Calculated properties

Ru2CuAl6 in C2/m; GGA-PBE; shortest Ru–neighbor distance in the first coordination shell 2.604 Å; longest Ru–neighbour distance in the first coordination sphere 3.224 Å
Mo3Ru3P2 in Pm; GGA-PBEsol; shortest Ru–neighbor distance in the first coordination shell 2.302 Å; longest Ru–neighbour distance in the first coordination sphere 2.970 Å
RuMn3O8 in Pm; GGA-PBE (remark: not the ground state; doubtful); shortest Ru–neighbor distance in the first coordination shell 1.942 Å; longest Ru–neighbour distance in the first coordination sphere 2.015 Å